Computed values

magnesite (CMgO3) by AFQMC on cohesion (against r2SCAN) => change in cohesive energy on going from DFT to auxiliary-field QMC -0.07 eV atom⁻¹
Cu2Hg2Na4S5 [Fmm2] by r2SCAN meta-GGA => calculated smallest direct gap 0.62 eV
Hf9Zr4Fe23 [P31m] by r2SCAN meta-GGA => ΔEf -0.19 eV atom⁻¹
Co4NiY [P6/mmm] by r2SCAN meta-GGA => D_calc 7.76 g/cc, ΔE vs. competing phases 42 meV/atom, cohesive energy of the solid 4.72 eV atom⁻¹, electronic density of states at the Fermi level N(EF) 0.96 per eV per atom